DFT results

According to r²SCAN on r²SCAN+rVV10 geometries, a surface Hf atom (bonded to 6 O, and to F of the adsorbate; 1.2 Å below the adsorbate-free surface's top heavy atom) beside intact adsorbed BF3 on HfO2(001) (monoclinic, hydroxylated, bridging OH at 7.6 nm⁻²) (areal coverage of 0.95 per square nanometer) has a Bader charge of Hf (ground state) of 2.67 e and a Bader charge of Hf (with the core hole, counting its charge) of 2.82 e.